Calculated properties

Compound	Symmetry	Case	Method	Remark	Result
amorphous In-Ga oxide (In:Ga = 3:1)	-	O atom (bonded to 2 In and 2 Ga; 2.99 Å from the defect) at an O vacancy holding two H (charge 0; as two H on metals; the missing O was bonded to 2 In and 2 Ga; nearest metals Ga at 1.8 Å, In at 2.3 Å, Ga at 2.5 Å, In at 2.6 Å and Ga at 3.5 Å)	HSE06 on r2SCAN geometries	such values missed their lab check; a learned potential made the glass	quadrupole coupling C_Q of ¹⁷O 3.25 MHz
rhombohedral YOF	No. 166	interstitial Pd	DD-RSH-CAM	-	distance from the Pd atom to its nearest neighbour, O (charge +4) 2.01 Å; distance from the Pd atom to its nearest neighbour, O (charge +3) 2.03 Å; distance from the Pd atom to its nearest neighbour, O (charge +2) 2.04 Å; distance from the Pd atom to its nearest neighbour, O (charge +1) 2.13 Å; distance from the Pd atom to its nearest neighbour, O (charge 0) 2.21 Å; distance from the Pd atom to its nearest neighbour, F (charge -2) 2.53 Å